Crystal & Symmetry & System & Functional & Density of states within about 0.4 eV of the Fermi level [states/eV per atom] \\
\hline
Mg3Cu8Zn & Cm & - & DFT-HSE06 & 0.290 \\
Cu6InO8 & I4/mmm & S_O defect, 1 in 16 & DFT-PBEsol & 0.447 \\